Simulation summary

## zinc-blende CdTe in F-43m, P on Te's site next to P on Te's site, charge +2, C1 symmetry
r2SCAN meta-GGA results
bond length r(P–P) in the defect center (64-site supercell, one k point): 2.209 Å
total magnetic moment (spin contribution): 0 Bohr magnetons